* interface between ZrIr3 and AlGaSb2 (001): r²SCAN specific interfacial energy 0.72 J m⁻²